{"formula": "BeOsGe", "sg": "I4mm", "case": "(110)-oriented surface", "xc": "r2SCAN", "workfunction [eV]": 4.55}
{"formula": "GaAgSi2As4", "sg": "I-4", "case": "temperature: 300, grain: 50", "xc": "r2SCAN", "lattice thermal conductivity along the most conductive direction at 300 K (BTE, r2SCAN) [W m-1 K-1]": 11.21, "average LTC at 300 K excluding isotope scattering, from r2SCAN Boltzmann transport calculations [W m-1 K-1]": 10.45, "four-phonon contribution to the total scattering rate of heat-carrying phonons at 300 K (BTE, r2SCAN) [%]": 13.3, "κ-weighted median phonon MFP (r2SCAN, BTE, 300 K) [nm]": 201.3, "lattice thermal conductivity along the a axis at 300 K from the Boltzmann transport equation with r2SCAN [W m-1 K-1]": 11.21, "lattice thermal conductivity along the b axis at 300 K (BTE, r2SCAN) [W m-1 K-1]": 11.21}
{"formula": "Ge2SeS", "sg": "Pmc21", "case": "temperature: 900, bands: hse06, carriers: electrons, doping: 19", "xc": "AMSET without the carriers' screening of phonons (r2SCAN's bands fitted to HSE06's, with spin-orbit coupling)", "AMSET-predicted Seebeck coefficient α at 900 K for 10¹⁹ cm⁻³ electron doping [uV/K]": -498, "peak n-type thermoelectric power factor S²σ at 900 K from AMSET [μW/(cm K²)]": 30.6, "AMSET-calculated best-axis power factor (PF) at 900 K, maximized over electron concentration [μW/(cm K²)]": 37.0, "AMSET peak σS² along the most favourable axis divided by σS² along the least favourable axis at equal n-type doping and 900 K": 1.7, "peak dimensionless figure of merit for electron carriers at 900 K with an assumed phonon thermal conductivity κ_ph": 1.30}
{"formula": "Pt3CaO6", "sg": "Cmmm", "case": "temperature: 300, mass of: Pt, mass: 75.0", "xc": "Boltzmann equation in r2SCAN, with Pt's mass set to 75", "κ_l,avg (300 K, BTE, r2SCAN, mass of one element modified) [W m-1 K-1]": 44.15, "phonon thermal conductivity κ_ph in the highest-κ direction at 300 K, from the Boltzmann equation with r2SCAN and a modified mass for one element [W m-1 K-1]": 52.21, "minimum over directions of the lattice thermal conductivity κ_l at 300 K from r2SCAN Boltzmann transport with mass substitution on one element [W m-1 K-1]": 38.12, "κ_L,max/κ_L,min at 300 K (r²SCAN, BTE, mass of one element modified)": 1.37, "isotopically pure average lattice thermal conductivity at 300 K (r2SCAN, BTE, one element's mass changed) [W m-1 K-1]": 44.66, "average frequency-normalised phonon broadening at 300 K from Boltzmann transport in r2SCAN with a modified mass for one element [%]": 0.55}
{"formula": "FeYCaO4", "sg": "Cmc21", "case": "(100)-oriented surface", "xc": "r2SCAN+U", "E_surf [J/m²]": 0.98}
{"formula": "NbON", "sg": "Pbca", "xc": "r2SCAN+rVV10", "crystallographic density D_x [g/cm3]": 6.42, "energy relative to competing phases [meV/atom]": 6, "crystal binding energy relative to isolated atoms [eV per atom]": 6.85}
{"formula": "Sb2O3", "sg": "Pccn", "case": "gap: G0W0, wavelength: 193, period: 100, width: 30, height: 150", "xc": "r2SCAN+rVV10 with the gap of G0W0@r2SCAN, with independent particles", "optical constant n of the film at a wavelength of 193 nm": 2.63, "Im(ñ) of the film at 193 nm": 1.04}
{"formula": "half-Heusler AuLiSb", "xc": "r2SCAN", "unscreened plasma frequency ω_p from the r²SCAN functional [eV]": 6.16, "ρ(300 K) for 8 nm × 8 nm wire from r2SCAN [μΩ·cm]": 57.9, "phonon contribution to the resistivity at 77 K (Ziman formula, r2SCAN meta-GGA) [μΩ·cm]": 10.41, "Drude mean free time of electrons at 300 K from the r2SCAN functional [fs]": 2.9, "r2SCAN relative temperature coefficient of the electron-phonon resistivity, d(ln ρ)/dT, at 300 K [% per K]": 0.340, "resistivity anisotropy ρ_max/ρ_min (r2SCAN)": 1.00}
{"formula": "HfC2N4", "sg": "Fddd", "xc": "PBEsol", "formation energy per atom [eV per atom]": -0.51}
{"formula": "SnTe", "sg": "Pnma", "measured": "SnTe (NaCl type, Fm-3m): band gap = 0.18 eV (300 K)", "xc": "HSE06", "theoretical E_g^dir [eV]": 1.11, "theoretical E_g^SOC [eV]": 0.62}
{"formula": "SnIrZrLi", "sg": "F-43m", "xc": "r2SCAN+rVV10", "G [GPa]": 81, "Young's modulus [GPa]": 207}
{"formula": "Be6Ge2SiO12", "sg": "P-1", "xc": "HSE06", "theoretical band gap [eV]": 6.56}
{"formula": "MgPo", "sg": "P63mc", "xc": "AMSET without the carriers' screening of phonons (r2SCAN's bands fitted to HSE06's, with spin-orbit coupling)", "AMSET electron drift mobility at T = 900 K [cm2/V·s]": 182, "peak n-type thermoelectric power factor S²σ at 900 K from AMSET [μW/(cm K²)]": 4.9, "AMSET-predicted Seebeck coefficient α at 900 K for 10¹⁹ cm⁻³ electron doping [uV/K]": -154, "peak dimensionless figure of merit for electron carriers at 900 K with an assumed phonon thermal conductivity κ_ph": 0.35, "AMSET-calculated n-type mobility at 900 K along the axis with the second-highest mobility [cm2/V·s]": 176, "Fröhlich scattering rate for electrons in the pristine material at 900 K [per ps]": 84.5}
{"formula": "Te8S", "sg": "C2", "case": "temperature: 300", "xc": "r2SCAN+rVV10", "lattice thermal conductivity along the most conductive direction at 300 K (BTE, r2SCAN) [W m-1 K-1]": 1.47, "average LTC at 300 K excluding isotope scattering, from r2SCAN Boltzmann transport calculations [W m-1 K-1]": 1.10, "four-phonon contribution to the total scattering rate of heat-carrying phonons at 300 K (BTE, r2SCAN) [%]": 7.7, "κ-weighted median phonon MFP (r2SCAN, BTE, 300 K) [nm]": 20.0, "lattice thermal conductivity along the a axis at 300 K from the Boltzmann transport equation with r2SCAN [W m-1 K-1]": 0.99, "lattice thermal conductivity along the b axis at 300 K (BTE, r2SCAN) [W m-1 K-1]": 0.83}
{"formula": "LiCrO2", "sg": "Fd-3m", "xc": "r2SCAN+U", "G [GPa]": 92, "Young's modulus [GPa]": 229}
{"formula": "ScCuAl4", "sg": "P4/mmm", "xc": "r2SCAN", "crystallographic density D_x [g/cm3]": 3.81, "energy relative to competing phases [meV/atom]": 38, "crystal binding energy relative to isolated atoms [eV per atom]": 4.09, "D(E_F) [per eV per atom]": 0.24}
{"formula": "Ca3Mg6SnGeSi3", "sg": "P63", "case": "(11-22) surface", "xc": "r2SCAN", "remark": "may be polar", "E_surf [J/m²]": 0.90}
{"formula": "Bi4Se3S3", "sg": "Pmc21", "xc": "HSE06 with spin-orbit coupling", "electron density-of-states effective mass on the n side [mₑ]": 1.04, "theoretical minimum direct gap minus fundamental gap [eV]": 0.01}
{"formula": "Ti5O3N4", "sg": "C2/m", "xc": "PBEsol", "cell volume per atom [Å^3/atom]": 10.3}
{"formula": "CdGe6Te7", "sg": "R3m", "xc": "perturbation theory (r2SCAN)", "optical dielectric constant (AMSET input)": 31.4}
{"formula": "PtBa8Te5", "sg": "R-3m", "xc": "r2SCAN+rVV10", "crystallographic density D_x [g/cm3]": 4.98, "energy relative to competing phases [meV/atom]": 53, "crystal binding energy relative to isolated atoms [eV per atom]": 4.21, "D(E_F) [per eV per atom]": 0.41}
{"formula": "Li2PdC2", "sg": "P-3m1", "xc": "HSE06", "net magnetization [μB/atom]": 0.00}
{"formula": "AuNa2P", "sg": "Cmcm", "case": "wavelength: 589", "xc": "HSE06 with independent particles", "optical absorption coefficient at 589 nm (HSE06 bands) [per μm]": 26.93, "electronic dielectric constant ε_∞ (HSE06, IPA)": 9.47}
{"formula": "Ag3PS4", "sg": "I-42m", "case": "(101) surface", "xc": "r2SCAN", "E_surf [J/m²]": 0.25}